{"compound": "anatase titanium dioxide", "system": "Ti-site Cu, charge +2, spin 5/2, about Cs symmetry, nucleus: Cu with 6 O at 1.93 to 2.01 Å, part of the defect and with the most spin", "method": "hybrid DFT (HSE06)", "remark": "transition-metal guests' couplings missed their lab check; a lower, rearranged state exists; much of the isotropic part may be the PAW potential's error; the orbital term is left out, and may be large", "principal ⁶³Cu hyperfine value (smallest in size) [MHz]": -139, "principal ⁶³Cu hyperfine value (middle in size) [MHz]": -141, "principal ⁶³Cu hyperfine value (largest in size) [MHz]": -147, "core-polarization part of the isotropic ⁶³Cu hyperfine coupling [MHz]": -66.6}
{"compound": "zinc oxide", "system": "Cu–H complex (Cu_Zn–H_i), charge +1, spin 1/2, about Cs symmetry, nucleus: Cu with 3 O at 1.84 to 1.90 Å and 1 H at 1.99 Å, part of the defect and with the most spin", "method": "hybrid DFT (HSE06)", "remark": "transition-metal guests' couplings missed their lab check; much of the isotropic part may be the PAW potential's error; the orbital term is left out, and may be large", "principal ⁶³Cu hyperfine value (smallest in size) [MHz]": 14.1, "principal ⁶³Cu hyperfine value (middle in size) [MHz]": 86.1, "principal ⁶³Cu hyperfine value (largest in size) [MHz]": -744, "core-polarization part of the isotropic ⁶³Cu hyperfine coupling [MHz]": -213}